Calculated properties

InGaZnO₄ with an amorphous structure, O atom (bonded to 2 In and 2 Zn at 1.93 to 2.25 Å), melt-quench model no. 7, without defects by LAK on r2SCAN geometries (remark: such values missed their lab check; a learned potential made the glass) → ¹⁷O C_Q 1.77 MHz